Computed values

C₁₆H₁₆N₂O₂ (P-1) by r2SCAN+rVV10 shifted to the HSE06 gap → long-wavelength limit of the optical refractive index n∞ 1.83, ion-clamped dielectric constant 3.34, refractive index at a wavelength of 589 nm 1.90, birefringence in the long-wavelength limit 0.543, birefringence at 589 nm 0.665, Abbe value 13
Li4TiTe3O12 (P2) by r²SCAN → electron effective mass 6.60 m₀
ZrCd₃ (Pm-3m) by r²SCAN → Bader volume averaged over Zr sites 17.3 Å^3, Bader volume averaged over Cd sites 22.4 Å^3
Sc₃AuO (I4/mcm) by r²SCAN → Sc–O nearest-neighbor distance 2.21 Å, Sc–Au nearest-neighbor distance 2.81 Å
Cs₂SbHCl₆ (Cm) by r2SCAN+rVV10 → electron density-of-states effective mass 2.7 m₀, effective density of states in the conduction band at 300 K 1.1e+20 cm⁻³, E_CB2 − E_CB1 0.36 eV, effective mass (holes) 1.6 m₀, hole DOS effective mass 3.1 m₀, effective density of states in the valence band at 300 K 1.3e+20 cm⁻³
BaAg₂GeTeSe₃ (P1) by r2SCAN+rVV10 shifted to the HSE06 gap → computed excess of the optical onset over the energy gap 1.19 eV, E_onset (direct absorption, α = 10/μm) 2.61 eV, 589 nm absorption coefficient due to k-conserving transitions 2.3 per μm, η_max of an ideal 0.5 μm thick solar cell (direct transitions only) 11.0 %
C18H12MnN2O4 (P-1) by r2SCAN+rVV10 → occupation n_2p per N atom 3.2, mean energy of the filled nitrogen 2p states measured from the valence band edge -5.25 eV, occupation n_1s per H atom 0.6, mean energy of the filled hydrogen 1s states measured from the valence band edge -7.08 eV, occupation n_3d per Mn atom 5.2, mean energy of the filled manganese 3d states measured from the valence band edge -1.88 eV
TaCrP (Pnma) by r²SCAN → volume scaling exponent of the magnetic moment 1.75, bulk modulus under hydrostatic loading 232 GPa
Mn₂NiPt₉ (P4/mmm) by r²SCAN → μ_Mn 4.07 Bohr magnetons, μ_Ni 1.01 Bohr magnetons
Sc2MgCo (P4/mmm) by r²SCAN → volume 19.8 Å3/atom
TiRu3Be8 (P3m1) by r²SCAN → bare plasma frequency ωpl 3.19 eV, square root of the mean-square Fermi velocity 3.10 ×10⁵ m/s, electrical resistivity times electron MFP 15.6 ×10⁻¹⁶ Ω m², minimum plasma energy ħω_p 2.39 eV, maximum Drude plasma frequency 3.53 eV, resistivity scaling figure of merit ρλ for the best axis 12.9 ×10⁻¹⁶ Ω m²
La2SnSe4 (C2/m) by r2SCAN+rVV10 → C44 20.5 GPa, C55 18.8 GPa, C66 13.4 GPa, C15 -5.4 GPa, C25 -2.3 GPa, C35 -1.5 GPa